Calculated properties

At the r²SCAN level, Zn$_{2}$SnO$_{4}$ (P$_{4122}$) with Ta replacing 12.5% of the Sn atoms, i.e. 1.5×10²¹ Ta atoms per cm³ (periodic array of neutral dopants, at the undoped r2SCAN lattice, site symmetry 2) (remark: not checked against measurements) shows an average first-shell distance around tantalum of 2.009 angstrom, a minimum nearest-neighbour distance of Ta of 1.919 angstrom, a longest Ta nearest-neighbor bond length of 2.106 angstrom, a displacement of the Ta atom from its ideal lattice site of 0.08 angstrom and a ⟨d$_{NN}$⟩ of the replaced atom in the pure host of 2.076 angstrom.